{"compound": "CuAg3Au2", "space_group": "C2/m", "method": "r²SCAN", "formation energy [eV per atom]": -0.02}
{"compound": "Cs2Sr3Ti4O11F2", "space_group": "Amm2", "method": "r2SCAN+rVV10", "formation energy [eV per atom]": -3.39}